Computed values

Task: estimate the r²SCAN result for an In atom (bonded to 6 O; 2.73 Å from the defect) at interstitial H (charge +1; as a hydroxyl; nearest metals In at 2.6 Å, Ga at 2.6 Å, In at 2.7 Å, In at 2.8 Å and In at 3.5 Å) in amorphous In-Ga oxide (In:Ga = 2:1) (remark: not checked against measurements; a learned potential made the glass; without the cell's charged background, about 0.2 eV higher per unit of positive charge; with the core hole its sign may differ).
Answer: initial-state In 1s binding-energy shift (relative to its element's mean in the defect-free film) 0.07 eV and initial-state In 1s binding-energy shift (relative to the same atom without the defect) 0.23 eV

Q: What does r2SCAN on HSE06 geometries give for N_{O}-N_{O} in theta-Al2O3 (charge +1, spin 1/2, on the O site with 3 Al at a mean 1.79 Å and the O site with 3 Al at a mean 1.79 Å, about C2h symmetry, nucleus: Al with 3 O at 1.73 to 1.76 Å and 1 N at 1.99 Å, 1.99 Å from the atom with the most spin, mean of 4 alike) (remark: this charge is never the stable one)?
A: The quadrupole coupling eQVzz/h of ²⁷Al is 12.5 MHz and the net spin on the atom (in its Voronoi cell) is 0.030 electrons.

Q: What does rev-vdW-DF2 give for (CH3)2NNH2 adsorbed on a (111) rhodium surface already carrying 1.9 ethylcyclopentadienyl ligands per square nanometer (1.57 nm² cell)?
A: The net Bader charge on the adsorbate is 0.19 e, the work function change on adsorption is -0.43 eV and the highest harmonic wavenumber of the adsorbate is 3323 cm-1.

Task: estimate the r²SCAN result for a Zn atom (neighbours O at 1.97, 1.99 and 2.05 Å; H at 1.64 Å; nearest metal Zn at 2.83 Å; 1.64 Å from the defect) at interstitial H (charge -1; as H on metal; nearest metals Zn at 1.6 Å, In at 2.0 Å, In at 3.3 Å, In at 3.3 Å and Zn at 3.4 Å) in amorphous mixed oxide of indium, gallium and zinc in the atomic proportions 5:1:6 (remark: not checked against measurements; a learned potential made the glass; usually not the lowest form at this charge; without the cell's charged background, about 0.2 eV higher per unit of positive charge; with the core hole its sign may differ).
Answer: initial-state Zn 1s binding-energy shift (relative to its element's mean in the defect-free film) 0.12 eV and initial-state Zn 1s binding-energy shift (relative to the same atom without the defect) -0.46 eV

Task: estimate the ωB97M-V//r2SCAN+rVV10 result for the reaction GaBr3* → Ga vacancy + GaBr3(g) at a top Ga atom (originally bonded to 5 F) on 5-fold site on the GaF3(01-12) surface (2.01 nm² cell) (remark: not checked against measurements; a state may be metastable).
Answer: desorption energy of the etch product 2.26 eV

Task: estimate the rev-vdW-DF2 result for the reaction N2H4* → 2 NH2* on Ru(0001) precovered with 1.9 chd per nm² (1.59 nm² cell, chd: 1,3-cyclohexadiene) (remark: not checked against measurements).
Answer: reaction energy (each species adsorbed separately) -1.93 eV

Q: What does rev-vdW-DF2 give for an ordered monolayer of the alkyne C12H5F17 (R-C≡CH → RCC* + ½ H2, R = 1H,1H,2H,2H-perfluorodecyl) on unmodified TiN (100) surface (2.8 molecules per nm², 1 per cell)?
A: The number of gauche bonds in the tails is 0 per cell, the mean number of bonds to the surface is 3 per molecule and the mean bond length from the molecule's C to the surface's Ti is 2.43 Å.

Task: estimate the LAK on r2SCAN geometries result for Zn2SnO4 (P4122) doped with W on 3.12% of the Zn sites (7.7×10²⁰ cm⁻³) (periodic array of neutral dopants, site beside 6 O, at the undoped r2SCAN lattice, site symmetry 2, no spin-orbit coupling) (remark: not checked against measurements).
Answer: calculated mean energy of the majority-spin impurity band in the gap (above the valence band edge) 2.25 eV, calculated bottom of the majority-spin impurity band in the gap (above the valence band edge) 2.17 eV, calculated top of the majority-spin impurity band in the gap (above the valence band edge) 2.26 eV, filling of the majority-spin impurity band in the gap 100 %, share on W of the majority-spin impurity band in the gap 76 % and share on W's neighbors of the majority-spin impurity band in the gap 10 %

Q: What does ωB97M-V/C-PCM//B3LYP-D4 give for the aqueous oxidation of the Si-Ge bond of Si(GeH3)2(OH)-GeH3 (a cluster model of SiGe) by H2O2 with HF (3 further explicit waters, etchant at 1 mol/L, its parts already together, multistep oxidation) (remark: this method missed its lab check; a structure keeps a stray imaginary mode; ωB97M-V's barriers for Ge and SiGe are far above those from measured etch rates)?
A: The Gibbs energy barrier at 25 °C (largest rise from the reactants or any minimum reached first) is 99.8 kJ/mol and the log10 of the Eyring rate per bond in s⁻¹ (25 °C, 1 mol/L of preassociated etchant) is -4.7.

Task: estimate the r2SCAN+rVV10 result for an AgSbP2Se6 monolayer with the CuInP2S6 prototype structure (in a form with no polar shift, on its own relaxed lattice) (remark: not checked against measurements; it has no polar well).
Answer: energy relative to the polar form 0.0 meV per 10-atom cell

Task: estimate the r²SCAN result for wurtzite ZnO:Ga with 12.5% cation-site substitution and 6.25% of cation sites vacant for charge compensation (stress-free, one quasi-random Zn39Ga6O48 cell) (remark: the same calculation in r2SCAN+rVV10 missed its lab check).
Answer: optical permittivity perpendicular to c 4.07 and optical permittivity along c 4.13

Task: estimate the optB88-vdW on rev-vdW-DF2 geometries result for an ordered monolayer of the phosphonic acid C4H11O3P (R-PO(OH)2 → RPO3H* + H*, R = butyl, H* on a surface anion) on bare tetragonal SrTiO3(001), TiO2-ended (remark: not checked against measurements; a small difference, which magnifies errors; at one density or more, a proton has passed between the heads, so the equation gives their average form).
Answer: reaction energy per added molecule (on going from 3.30 to 4.95 per nm², negative if favourable) -1.6 eV

Task: estimate the transition-state theory on HSE06-D3(BJ)//r2SCAN+rVV10 result for the reaction Ga(CH3)3(g) → Ga(CH3)2* + CH3* (dissociative adsorption; Ga(CH3)2 goes to the Sb atom and CH3 to the Ga atom) at two bonded surface atoms (bare Ga and bare Sb) on clean GaAs(110) (1.35 nm² cell) (remark: r2SCAN+rVV10 missed its lab check on barriers).
Answer: log10 of the rate of crossing the barrier in s⁻¹ (from the gas at 1 Torr, per free site, 550 °C) 3.8, log10 of the rate of crossing the barrier in s⁻¹ (from the gas at 1 Torr, per free site, 700 °C) 3.2, log10 of the rate constant of crossing the barrier in s⁻¹ (from the adsorbed state, 400 °C) 10.7, log10 of the rate constant of crossing the barrier in s⁻¹ (from the adsorbed state, 550 °C) 11.0 and log10 of the rate constant of crossing the barrier in s⁻¹ (from the adsorbed state, 700 °C) 11.3

Task: estimate the r2SCAN+rVV10 result for the reaction Si-C + CH3OH → Si-OCH3 + H-C of one molecule with one Si-C bond in H-free amorphous silicon oxycarbide with 9 at.% C (Si42C10O64 model) (at one 2.05 Å bond picked for a low transition state, with the attacked Si bonded to 2 O and 2 C, and the leaving C to 4 Si at angles of 100°, 101° and 113° to the bond, in the product) (remark: the glass is a bond-switching model).
Answer: distance from the attacked Si to the leaving C 3.32 Å, distance from the attacked Si to the molecule's O 1.66 Å, distance from the molecule's O to the transferred H 3.91 Å and distance from the leaving C to the transferred H 1.10 Å

Q: What does DD-PBE0 on HSE06 geometries give for the Y_{Zr} defect in monoclinic ZrO2 (charge 0, spin 1/2, about C1 symmetry, nucleus: Zr with 7 O at 2.05 to 2.25 Å, 2.17 Å from the atom with the most spin) (remark: a lower, rearranged state exists; the isotropic part is numerically unsure by about 3 MHz; the isotropic part lacks core polarization)?
A: The isotropic ⁹¹Zr hyperfine coupling a is 10.8 MHz.

Task: estimate the r2SCAN+rVV10//rev-vdW-DF2 result for HI adsorbed on Mo(110) precovered with 2.3 (EtCp) per nm² (1.75 nm² cell) (remark: the same calculation in rev-vdW-DF2 missed its lab check on clean surfaces; an adsorbed state may be short-lived; only a state on top of the layer, and a chemisorbed one may have been missed).
Answer: adsorption energy (negative if bound) -0.32 eV

Q: What does ωB97M-V/C-PCM//B3LYP-D4 give for the aqueous-phase reaction between H2O2 and Sn(OH)3(NHSnF3) forming SnF3(OOH) and Sn(OH)3(NH2) (undissociated molecules at 1 mol/L in pure water, no explicit solvent) (remark: checked against only a few measurements)?
A: The Gibbs energy of reaction at 25 °C is 25.7 kJ/mol.

Q: What does r²SCAN give for Be1 Te1 (No. 216)?
A: The Bader charge of Te (on the site beside 4 Be) is -1.53 e and the Bader charge of Be (on the site beside 4 Te) is 1.53 e.

Task: estimate the RPBE//rev-vdW-DF2 result for Al(N,N'-diisopropylacetamidinate)(CH3)2* → Al(CH3)2* + N,N'-diisopropylacetamidinate* on Al-terminated NiAl(100) (iPr-amd: N,N'-diisopropylacetamidinate) (remark: the reactant is unbound in this method, so this means little).
Answer: activation barrier from the adsorbed reactant 0.48 eV

Task: estimate the transition-state theory on PBEsol with r2SCAN+rVV10's prefactor result for an adsorbed Pt monomer at a type-B step (triangular microfacet) on Au(111) (remark: the same calculation in r2SCAN+rVV10 missed its lab check on barriers; the adatom is metastable, as it's lower once it enters or rearranges the surface).
Answer: rate per path of hopping along the step's foot (25 °C) 13 s⁻¹, rate per path of hopping along the step's foot (100 °C) 2300 s⁻¹, rate per path of hopping along the step's foot (250 °C) 840000 s⁻¹ and rate per path of hopping along the step's foot (400 °C) 2.2e+07 s⁻¹

Q: What does r2SCAN on r2SCAN+rVV10 geometries give for a surface O atom (bonded to 2 H and Hf; donating an H bond to O; 1.1 Å below the adsorbate-free surface's top heavy atom) beside reacted SiH3Cl (split into SiH3 (on O) and Cl (on Hf)) on HfO2 (amorphous, 6.7 surface OH per nm²) (coverage 0.84 per nm²) (remark: one small patch, and a learned potential made the glass; other products may be lower)?
A: The Bader charge of O (ground state) is -1.31 e and the Bader charge of O (with the core hole, counting its charge) is -0.78 e.

Task: estimate the r²SCAN result for one added atom of chromium in B2 Ta1 (No. 191) (having taken the site of one B, which it pushed off).
Answer: magnetic moment of Cr 0 μB, relaxation volume 20.3 Å³ and shortest Cr-B distance 1.94 Å

Q: What does r2SCAN ΔSCF on r2SCAN+rVV10 geometries give for a Si atom (in Cl2Si; bonded to 2 Cl, and to O and Si of the surface) of reacted SiCl2 (turned into Cl2HOSi (with OH from the slab, on Si)) on (OH + H)/Si(100)-(2×1) (one pair per dimer, all OH on one side of the row) (coverage 0.85 per nm²) (remark: its lab check passed, but had no case like this; the surface is metastable, as it has a lower form; other products may be lower)?
A: The core-level Si 2p3/2 binding energy (from the vacuum level of the adsorbate-free surface, calibrated to one measured line) is 106.51 eV, the core-level Si 2p3/2 binding-energy shift (relative to the substrate's own line) is 2.94 eV, the initial-state part of the Si 2p3/2 shift (relative to the substrate's own line) is 1.78 eV and the final-state (screening) part of the Si 2p3/2 shift (relative to the substrate's own line) is 1.16 eV.

Task: estimate the r2SCAN+rVV10 result for the 180° domain wall on (110) in polar orthorhombic (Pca21) Hf0.75Zr0.25O2 (with the tetragonal pattern reversed and the polar layers in register, cations ordered with one Zr in each 12-atom cell) (remark: not checked against measurements).
Answer: wall energy 175.4 mJ/m², barrier for the whole wall to move one step (with oxygen crossing the cation plane) 44.9 mJ/m², field that removes the barrier for the whole wall to move at 0 K (with oxygen crossing the cation plane) 5.7 MV/cm, change in polarization across the wall (with oxygen crossing the cation plane) 135.1 μC/cm² and expansion across the wall -7 pm